First-principles data

When the reaction Ga* + 3 F* + 2 Htfac(g) → Ga vacancy + GaF(tfac)2(g) + 2 HF(g) (tfac = trifluoroacetylacetonate) at a top Ga atom (originally bonded to 3 F and 2 O) on fluorinated β-Ga2O3(010) with 11.6 F/nm² (1.37 nm^2 surface supercell) is calculated with RPBE//r²SCAN+rVV10 (remark: r2SCAN+rVV10 missed its lab check on which materials etch; the surface is metastable, as it has a lower form), the overall ΔE per removed atom is 1.84 eV. When P on Si's site next to interstitial F in 4H-SiC [P63mc] (4H polytype, charge 0, on the Si site with 4 C at 1.88 to 1.89 Å, atom: F with 3 Si at 1.86 to 1.88 Å and 6 C at 2.24 to 2.29 Å, part of the defect) is calculated with PBEsol ΔSCF on r²SCAN geometries (remark: such values missed their lab check, which had only other elements), the ΔEB(F 1s) relative to F_C (q = +1) is -2.15 eV. When Mo(C6H6)2 adsorbed on amorphous SiO2 with 4.1 OH/nm² (in-plane cell area 1.45 nm², pressure of the gas 10 Pa) is calculated with transition-state theory on ωB97M-V//r²SCAN+rVV10 (remark: not checked against measurements; a structure isn't fully relaxed; one patch of a glass that a learned potential made; the slab has a lower form), the log10 of the equilibrium site occupancy (fraction of sites) by the intact molecule at 250 °C, neglecting reactions is -2.9. When an isolated pair of neutral Mn and Sn atoms (lowest electronic state found) is calculated with scalar-relativistic r²SCAN, the E_HOMO at R = 0.7 Å is -4.54 eV, the E_HOMO at R = 0.8 Å is -4.61 eV, the E_HOMO at R = 0.9 Å is -4.86 eV, the E_HOMO at R = 1 Å is -4.73 eV, the E_HOMO at R = 1.1 Å is -4.61 eV and the E_HOMO at R = 1.2 Å is -4.36 eV. We ran RPBE//rev-vdW-DF2 on the reaction IrH(PF3)4(g) + 1/16 chd(g) → Ir(s) + 4 PF3(g) + 3/8 CH4(g) (chd: 1,3-cyclohexadiene) (remark: this method missed its lab check, putting depositions too far uphill) and found that its electronic energy change of the reaction, ΔE is 1.27 eV, its Gibbs free energy of reaction at 200 °C and 1 bar partial pressure of each gas is -1.45 eV, its Gibbs free energy of reaction at 300 °C and 1 bar partial pressure of each gas is -1.98 eV and its Gibbs free energy of reaction at 400 °C and 1 bar partial pressure of each gas is -2.49 eV. We ran r²SCAN+rVV10 on a single tantalum atom on the TiN(111) surface capped by a full NH monolayer at the lattice sites of the next nitrogen layer (including reactive configurations with the surface) (remark: this method missed its lab check; it reacts with the surface, and a lower structure may well be missing; an idealized termination) and found that its binding energy relative to the free atom (positive = bound) is 8.35 eV. When the H_i–F_O pair in ZrHfO4 [No. 7] (alloy with ordered site occupancies, energetically preferred defect structure taken separately for each charge) is calculated with HSE (remark: not checked against measurements), the V_rel (q = -2, EF = VBM) is 6.9 Å3, the defect relaxation volume in charge state -2 at EF = E_CBM is 3.4 Å3, the ∂E^f/∂ε_biax, (001) plane, tensile ε > 0, q = -2, EF = VBM is -38 meV/% and the formation energy strain slope, uniaxial tension ∥ [100], q = -2, EF − E_VBM = 0 is 46 meV/%. We ran LAK ΔSCF on r²SCAN geometries on an O atom (of a hydroxyl; neighbours Zn at 1.99 Å (which has 4 O), Zn at 2.04 Å (4 O), Zn at 2.10 Å (5 O); H at 0.966 Å; 0.97 Å from the defect) at interstitial H (charge +1; as a hydroxyl; nearest metals Zn at 2.3 Å, Zn at 2.4 Å, Zn at 2.4 Å, Zn at 2.5 Å and Zn at 2.9 Å) in amorphous In-Zn mixed oxide with a molar In-to-Zn ratio of 1:5 (remark: a learned potential made the glass; includes a lasting rearrangement of the glass; without the cell's charged background, about 0.2 eV higher per unit of positive charge) and found that its O 1s core-level shift (CLS) from the mean O binding energy in the pristine film is 1.85 eV. When the Ga–vacancy pair moving on the B sublattice in zinc-blende BN (path: the lowest for long-range travel, charge -3) is calculated with GGA-PBEsol (remark: not checked against measurements), the minimum eigenvalue of ΔPij = Pij(saddle) − ⟨Pij(ground state)⟩, averaged over orientations, P being the elastic dipole tensor (positive for expansion) is -8.0 eV, the intermediate principal value of the saddle-point elastic dipole tensor relative to the orientation-averaged ground state (positive = expansive) is -4.1 eV and the largest principal value of the saddle-point elastic dipole tensor relative to the orientationally averaged ground-state dipole tensor (positive for lattice expansion) is 13.8 eV. We ran r²SCAN on tetragonal (P42/nmc) Hf0.5Zr0.5O2 with Al on 6.25% of the cation sites and compensating vacancies on 1.56% of the O sites (clamped to the polar phase's (001) plane at -3% biaxial strain, in its own lowest orientation, one quasi-random Hf15Zr15Al2O63 cell) (remark: the same calculation in r2SCAN+rVV10 missed its lab check; the tetragonal cell is distorted, and is tetragonal only on average) and found that its ΔE relative to the polar Pca2_1 film is -22.7 meV per formula unit. When tungsten (110) substrate carrying an adsorbed layer of atomic iodine (cell cross-section 1.14 nm^2) is calculated with rev-vdW-DF2, the work function at an adsorbate density of 0.9 nm⁻² is 4.71 eV, the average Bader charge per adsorbate at a coverage of 0.9 nm⁻² is -0.35 e, the work function at an adsorbate density of 1.8 nm⁻² is 4.46 eV, the average Bader charge per adsorbate at a coverage of 1.8 nm⁻² is -0.36 e, the work function at an adsorbate density of 2.6 nm⁻² is 4.30 eV and the average Bader charge per adsorbate at a coverage of 2.6 nm⁻² is -0.37 e. When the F_O defect in a-In-Ga-Zn-O with a cation ratio of In:Ga:Zn = 1:2:1 (on a threefold O site with Ga (1.84, 1.87 Å) and Zn (2.33 Å) neighbors in the defect-free host, Fermi energy at the conduction band edge, with respect to ½F2 and ½O2) is calculated with HSE06 (relaxed in HSE06) (remark: a learned potential made the glass; not checked against measurements; one site in one model), the charged-state formation energy (q = +1) is -1.11 eV. When ion-pair production in the gas phase (e + Si(O)H → SiO⁺ + H⁻ + e) is calculated with B2GP-PLYP-D3(BJ)//ωB97X-D3(BJ) (remark: not checked against measurements), the Eth (thermochemical, 0 K) is 12.01 eV. When a metal-ferroelectric-metal stack of (001)-oriented P4mm KNbO3 and V(001) electrodes at zero bias (17 cation planes thick, ending in NbO2, bcc V strained to fit the film, abrupt single-domain model, planes counted from the interface that the polarization points away from) is calculated with r²SCAN+rVV10 (remark: not checked against measurements; the electrode is strained by up to 5.8%), the cation–anion polar displacement along the film normal in cation plane 1 is 0.11 Å, the cation–anion polar displacement along the film normal in cation plane 2 is 0.12 Å, the cation–anion polar displacement along the film normal in cation plane 3 is 0.12 Å, the cation–anion polar displacement along the film normal in cation plane 4 is 0.08 Å, the cation–anion polar displacement along the film normal in cation plane 5 is 0.12 Å and the cation–anion polar displacement along the film normal in cation plane 6 is 0.07 Å. We ran binary-encounter-Bethe (BEB) theory on Hartree-Fock orbitals with an ωB97M-V threshold on gaseous ZnI (name: zinc monoiodide) (remark: not checked against measurements) and found that its maximum total EI cross section is 8.64 Å² and its position of the maximum in the electron ionisation cross-section is 54 eV. When wurtzite-type GaN with zinc substituted on 16.7% and silicon on 16.7% of the cation sites ((0001) film, equibiaxial strain +2%, one SQS realization, cell contents Ga32Zn8Si8N48) is calculated with r²SCAN (remark: the same calculation in HSE06 missed its lab check), the computed energy band gap (counting any defect levels) is 1.7 eV. We ran r²SCAN on an In atom (bonded to 5 O at 2.06 to 2.23 Å) in amorphous InGaZnO4 of low density (5.53 g/cm³) (defect-free, quenched sample 2) (remark: such values missed their lab check, which had only other elements; a learned potential made the glass) and found that its ¹¹⁵In quadrupolar coupling constant C_Q is 297 MHz and its asymmetry ηQ of the quadrupole coupling tensor is 0.67. When a silicon dangling bond back-bonded to three nitrogen atoms near the interface of Si3N4 with the (1-100) surface of GaN (5.0 Å into the amorphous Si3N4 from interface 2, total charge 0, reaction: Si• + H2 → Si-H + H) is calculated with r²SCAN (remark: one path at one site in one model; the released atom ends up bonded, not free; an end point may not be fully relaxed; the bonds that change differ from those named; more than one step, with one saddle converged; the path dips below its end; only H's modes are counted; not checked against measurements), the zero-point energy contribution to the forward reaction barrier for hydrogen (¹H) is -0.158 eV, the change in forward barrier height due to zero-point energy, deuterated is -0.112 eV, the zero-point correction to the reverse barrier with hydrogen is -0.137 eV, the ZPVE correction to the reverse reaction barrier with D is -0.097 eV, the ΔZPE of reaction for H is -0.021 eV and the zero-point energy contribution to ΔE of reaction, with deuterium is -0.015 eV. We ran ωB97M-V/SMD//B3LYP-D4 on the aqueous cleavage of the Si-H bond of Si(SiH3)3-H (a cluster model of silicon) by F⁻ with NH4⁺ (reactants plus 3 explicit H2O, preformed etchant complex conc. 1 M, associative mechanism) (remark: this method missed its lab check; the change with temperature is unreliable) and found that its ΔG‡ at 80 °C (maximum rise in G from the reactants or any prior minimum) is 108.8 kJ mol⁻¹ and its log10(k_Eyring/s⁻¹) per bond at 80 °C with 1 mol/L pre-associated etchant is -3.2. When the gas-phase reaction HfCl4 + SiH3NHSiH3 → Hf(N(SiH3)2)Cl3 + HCl (second reactant: a molecular model of an imide bridge; surface modeled: silicon nitride) is calculated with transition-state theory with Eckart tunneling on ωB97M-V//ωB97X-D3(BJ) (remark: not checked against measurements; another of the model's groups binds in the highest saddle, which may lie too low), the log10 P_rxn (per collision, T = 100 °C, high-pressure limit) is -14.6, the log10 P_rxn (per collision, T = 200 °C, high-pressure limit) is -12.7, the log10 P_rxn (per collision, T = 300 °C, high-pressure limit) is -11.4 and the log10 P_rxn (per collision, T = 400 °C, high-pressure limit) is -10.5. When an isolated system of one neutral silver atom and one neutral hafnium atom (lowest-lying state found, central collision (b = 0), energy in the centre-of-mass frame) is calculated with scalar-relativistic MP2 (remark: not checked against measurements; lacks spin-orbit coupling, which matters here), the distance of closest approach r0 at E = 1 eV is 2.050 Å, the distance of closest approach r0 at E = 3 eV is 1.909 Å, the distance of closest approach r0 at E = 10 eV is 1.683 Å, the distance of closest approach r0 at E = 30 eV is 1.447 Å and the distance of closest approach r0 at E = 100 eV is 1.183 Å. When cleavage on the (110) plane of Ag [Fm-3m] (cut between atomic planes 1.45 Å apart) is calculated with r²SCAN+rVV10 on r²SCAN geometries (remark: not checked against measurements), the ideal work of separation to form two surfaces relaxed with (1×1) periodicity is 2.68 J m⁻², the rigid decohesion energy (sum over both surfaces, no relaxation) is 2.76 J m⁻² and the maximum traction under rigid separation (estimated at the r2SCAN peak-traction opening) is 14.0 GPa. We ran harmonic transition-state theory on r²SCAN+rVV10//rev-vdW-DF2 on the reaction Ru(tmm)(CO)3* → Ru(CO)3* + tmm* on Ru(0001) precovered with 10.1 H per nm² (1.59 nm² cell, tmm: trimethylenemethane) (remark: the same calculation in rev-vdW-DF2 missed its lab check on clean surfaces' barriers; an adsorbed state may be short-lived; the search may have missed a lower arrangement of the layer; DFT didn't follow the whole path; may be too fast, as any rise to the separated fragments isn't counted) and found that its log10 of the forward rate constant in s⁻¹ at 200 °C is 8.7, its log10 of the forward rate constant in s⁻¹ at 300 °C is 9.4 and its log10 of the forward rate constant in s⁻¹ at 400 °C is 9.9. When the bond scission of adsorbed CCHCHCHCHCC that gives CCCHCHCHCC* and H* on molybdenum (110) is calculated with harmonic transition-state theory on rev-vdW-DF2 (remark: this method missed its lab check on barriers), the log10 of the forward rate constant in s⁻¹ at 200 °C is 4.8, the log10 of the forward rate constant in s⁻¹ at 300 °C is 6.3, the log10 of the forward rate constant in s⁻¹ at 400 °C is 7.3 and the log₁₀(k_−1/s⁻¹), reverse step, per site with θ = 1 for each reacting adsorbate, T = 300 °C is 3.2. When polar orthorhombic HfO2 (space group 29) with cation-site In at 6.25% and compensating O vacancies on 1.56% of the O sublattice (zero pressure, one Hf30In2O63 SQS) is calculated with r²SCAN+rVV10, the volume/cation is 33.29 Å3 and the mean displacement of the anions along the polar axis from the cubic fluorite positions is 0.267 Å. When the reactant-side complex (gas-phase ligand exchange, CuCl + SiH(CH3)3 → CuH + SiCl(CH3)3) (spin-zero state) is calculated with ωB97X-D3(BJ), the distance between the Cu and Cl atoms whose bond is broken in the reaction is 2.10 Å, the Cu-Cl MBO (bond broken on reaction) is 0.95, the distance between the Si and H atoms whose bond is broken in the reaction is 1.59 Å, the Si-H MBO (bond broken on reaction) is 0.54, the copper–hydrogen distance for the bond that the reaction forms is 1.58 Å and the Cu-H MBO (bond formed on reaction) is 0.41. When the reaction P-O + H2O → P-OH + H-O of one molecule with one P-O bond in BPSG oxide with atomic ratios B/Si = 3/14 and P/Si = 2/14 (simulation cell Si28B6P4O75) (at one 1.57 Å bond picked for a low transition state, with the attacked P bonded to 4 O, and the leaving O to 1 P and 1 Si at an angle of 128° to the bond, at the transition state) is calculated with r²SCAN+rVV10 (remark: the glass is a bond-switching model; the highest of 2 saddles; the H passes by way of another atom; a higher saddle may lie on the way), the imaginary frequency ν‡ with the rest of the glass network frozen is 1235 cm⁻¹, the d(P–O) between the attacked and leaving atoms is 1.61 Å, the distance from the molecule-derived O to the attacked P site is 1.96 Å, the O(molecule)–H(transferred) distance is 1.23 Å and the distance between the leaving-group oxygen and the transferring hydrogen is 3.32 Å. We ran transition-state theory on rev-vdW-DF2//r²SCAN+rVV10 on the etch step H2O2(g) → H2O (near the surface, with no covalent bond to it) + O (on its neighbour Ge and a further Si), with the surface's Ge-Si parted (the first reaction of H2O2 near the Si-Ge back bond of (*Ge)(*Si)(*SiH)SiH; Ge in place of one of the site's Si neighbours) on H-terminated Si(100)-(2×1), one H per dimer atom (1.18 nm^2 surface supercell) (remark: r2SCAN+rVV10 missed its lab check on barriers; another bond may react more easily) and found that its lg(r/s⁻¹) per free surface site at 25 °C, starting from the gas at a pressure of 1 Torr is -3.4, its lg(r/s⁻¹) per free surface site at 250 °C, starting from the gas at a pressure of 1 Torr is -1.0, its lg(r/s⁻¹) per free surface site at 600 °C, starting from the gas at a pressure of 1 Torr is 0.5, its log10 of the unimolecular rate constant in s⁻¹ at 25 °C, adsorbed state to transition state is 2.9 and its log10 of the unimolecular rate constant in s⁻¹ at 250 °C, adsorbed state to transition state is 6.7. When an O atom (neighbours Zn at 1.89 Å (which has 2 O), Zn at 2.00 Å (4 O), Zn at 2.00 Å (4 O), Zn at 2.02 Å (4 O); 3.13 Å from the defect) at an O vacancy (charge +1; the missing O was bonded to 1 In and 3 Zn; nearest metals Zn at 1.9 Å, Zn at 2.5 Å, In at 2.5 Å, Zn at 2.7 Å and Zn at 3.0 Å) in amorphous In-Zn oxide (In:Zn = 1:2) is calculated with r²SCAN (remark: not checked against measurements; a learned potential made the glass; this form is never the stable one in HSE06), the ¹⁷O isotropic hyperfine coupling constant is -30.7 MHz, the ¹⁷O HFC tensor principal value of least magnitude is -20.8 MHz, the ¹⁷O hyperfine principal value (intermediate in magnitude) is -21.2 MHz and the ¹⁷O HFC tensor principal value of greatest magnitude is -50.1 MHz. We ran r²SCAN with a full core hole on an O atom (neighbours Ga at 1.91 Å (which has 4 O), In at 2.14 Å (5 O), In at 2.14 Å (5 O); 2.58 Å from the defect) at an O vacancy (charge +2; the missing O was bonded to 3 In; nearest metals In at 2.1 Å, In at 2.2 Å, In at 2.6 Å, In at 2.7 Å and Zn at 3.6 Å) in amorphous phase of In-Ga-Zn-O with 3:1:2 cation stoichiometry (broadening = 1 eV, energy calibrated to expt. ZnO peak) (remark: not checked against measurements; a learned potential made the glass) and found that its O K-edge σ_abs at peak 1 of 3 is 1.32 Mb, its cross section at the 2nd of 3 maxima in the O K-edge NEXAFS is 0.71 Mb and its peak absorption cross section σ_peak at the oxygen K edge (3rd peak out of 3) is 0.49 Mb. When gaseous GaMe2(OH2) (name: aquadimethylgallium) is calculated with binary-encounter-Bethe (BEB) theory on Hartree-Fock orbitals with an ωB97M-V threshold (remark: not checked against measurements), the maximum total EI cross section is 12.0 Å² and the position of the maximum in the electron ionisation cross-section is 72 eV. When Hg2Sr [No. 191] (r2SCAN-relaxed structure) is calculated with PBEsol + Boltzmann transport with a constant mean free path (remark: the same calculation in r2SCAN missed its lab check; the lattice has imaginary phonons at 295 K in one or more functionals; a component's sign depends on the scattering that is assumed), the 295 K ordinary Hall coeff. (low field, B along a, − for electrons, + for holes) is -1.77 ×10⁻¹⁰ m³/C, the normal Hall coefficient at 295 K in a weak magnetic field parallel to c (negative for n-type conduction) is 5.86 ×10⁻¹⁰ m³/C and the ordinary RH at 295 K (low-field limit, directional average, negative if electron-like) is 0.770 ×10⁻¹⁰ m³/C.